Computed values

Al4CuPdY2 (Amm2, no. 38), substitutional gallium on the aluminum site (Ga_Al) (12-fold site), 1 out of 16; r2SCAN+SOC (remark: doubtful: it includes the strain energy of another functional's geometry); substitution energy: -0.08 eV
MgZr3(100) surface (Pmmn, no. 59), 10.3 Å thick film; WC; D(E) averaged from about 0.2 eV below to about 0.2 eV above E_F: 1.162 states/eV per atom
Ni2AgAl3 (P3m1), Co substituting for Ni (6-fold site), 1 in 8; r2SCAN meta-GGA; D(E) averaged from about 0.4 eV below to about 0.4 eV above E_F: 0.508 states/eV per atom
MgY2 (P4/mmm), (110) surface, 5.2 Å film; GGA-PBEsol; E_vac − E_F: 3.23 eV